Calculated properties

According to ωB97X-D3(BJ), gaseous GaMe2(dmp) (name: (3-dimethylaminopropyl)dimethylgallium) has a ∠(C–Ga–N)_max of 104 degrees.